gas-phase dissociative ionization e⁻ + Mo(cod)(CO)3 → Mo(CO)3 + cod⁺ + 2 e⁻, cod: 1,5-cyclooctadiene by r2SCAN-D4//ωB97X-D3(BJ) (remark: not checked against measurements) -> thermochemical onset at 0 K 10.63 eV